Task: estimate the EAM (force field) result for FeAu2Ni4 in R-3m.
Answer: atomic volume 13.0 Å^3/atom

Q: What does DFT-HSE06 give for KEuHfWO₆ in F4̄3m, #216?
A: The calculated VBM–CBM gap is 0.00 eV.

Q: What does PBE+SOC give for a two-dimensional structure of ZrTe₂ (keeping the TiTe₂ lattice)?
A: The density of states within about 0.2 eV of the Fermi energy is 0.414 states/eV per atom.

Task: estimate the PET-MAD-S 1.6 (machine-learned potential) result for YSc₂InN₄ in R3m, #160.
Answer: polycrystalline shear modulus in the Voigt-Reuss-Hill approximation 119.1 GPa, Hill Young's modulus E_H 291.6 GPa, elastic stiffness c11 353.1 GPa, elastic stiffness c12 93.70 GPa, elastic stiffness c13 81.12 GPa and elastic stiffness c33 367.4 GPa